First-principles data

compound	space group	method	remark	result
Co4Pt9Ti11	P2/m	r2SCAN	-	partial DOS of Ti 3d states at E_F per eV and Ti atom 0.76; partial DOS of Co 3d states at E_F per eV and Co atom 0.38; partial DOS of Pt 5d states at E_F per eV and Pt atom 0.22
Ba3Tl4Sb4	Immm	r2SCAN+rVV10	-	plasma frequency ω_p 2.39 eV; root mean square (RMS) electron velocity on the Fermi surface 6.38 ×10⁵ m/s; ρλ 59.1 ×10⁻¹⁶ Ω m²; smallest intraband plasma frequency 1.93 eV; max. plasma freq. 2.83 eV; best-axis ρλ 45.9 ×10⁻¹⁶ Ω m²
CoGa2Rh	P4/mmm	r2SCAN	-	cell volume per atom 13 A^3/atom
MnTiF6·6H2O	R-3	HSE06	-	highest Mn on-site moment magnitude within atom-centered spheres 4.31 μ_B
Br8In5Mn	R3m	r2SCAN+U+rVV10 shifted to the HSE06 gap	-	long-wavelength refractive index 2.36; electronic part of the relative permittivity (ε_el) 5.59; RI at 589 nm 2.00; double refraction at long wavelengths 0.179; birefringence at 589 nm 0.332; E_onset (direct absorption, α = 1/μm) 1.27 eV
AuGeNa	Imm2	r2SCAN	-	unscreened Drude plasma energy 4.65 eV; smallest principal Drude plasma energy ħω_p 3.20 eV; lowest plasmon frequency 12.03 eV; solar energy absorption of an opaque layer 48 %; daylight transmission at 10 nm thickness 28 %; width of the energy range where the principal components of Re ε differ in sign 0.00 eV
InRh5Si2Y2	P4/mbm	r2SCAN	-	absorption cross section per particle volume (C_abs/V) for a small sphere immersed in water, 400 to 700 nm 19 μm²/μm³; absorption cross section per particle volume (C_abs/V) for a small sphere immersed in water, 700 to 1350 nm 4.8 μm²/μm³
BrCaI	P2_1/m	r2SCAN+rVV10	-	hole effective mass m_h* at 6° from [001] 0.54 mₑ; hole mass along the b-axis 1.9 mₑ; hole effective mass at 6° from the a* axis 4.4 mₑ
Y4Rh12Si	Im-3m	r2SCAN	metallic, and in good metals electrons carry most of the heat	B/G 3.06; longitudinal wave velocity 5.12 km/s; v_t 2.44 km/s; mean sound velocity v_m 2.74 km/s; Debye temperature 323 K; minimum lattice thermal conductivity 0.87 W m⁻¹ K⁻¹
GaSY2	Cmcm	r2SCAN	-	unscreened Drude plasma energy 3.25 eV; smallest principal Drude plasma energy ħω_p 2.62 eV; lowest plasmon frequency 16.22 eV; LSPR quality factor −ε′/ε″ (λ = 633 nm) 0.11; solar energy absorption of an opaque layer 50 %; daylight transmission at 10 nm thickness 43 %
BrHTeZr	R3m	r2SCAN+rVV10 shifted to the HSE06 gap	-	n(E ⊥ c) at 589 nm 3.66; refractive index n_c at 589 nm 3.00
F8FePd2	C2/m	r2SCAN+U	-	cell volume per atom 13 A^3/atom
Au4CaLa3	I4/mmm	r2SCAN	-	average Bader volume per Ca atom 14.3 Å³; average Bader volume per La atom 22.5 Å³; average Bader volume per Au atom 31.7 Å³
BaLa2S5Zn	I4/mcm	r2SCAN+SOC	-	magnitude of the valence-band spin splitting 0.00 meV; valence-band spin-splitting coefficient α 0.00 eV Å; energy separation of the spin-split conduction bands 0.00 meV; conduction-band spin-splitting coefficient α 0.00 eV Å
RhRu2Sc4Sn	R-3m	r2SCAN	-	unscreened Drude plasma energy 3.84 eV; smallest principal Drude plasma energy ħω_p 3.55 eV; lowest plasmon frequency 13.35 eV; LSPR quality factor −ε′/ε″ (λ = 633 nm) 0.09; solar energy absorption of an opaque layer 43 %; daylight transmission at 10 nm thickness 37 %
Ca7MgZn2	I4/mmm	r2SCAN	-	formation enthalpy 0.0 eV per atom